intermetallic PdAg₃Zn₄ (P4/mmm)
functional: r2SCAN meta-GGA
min. optical phonon freq. at Γ (imag. as negative): 61.88 cm-1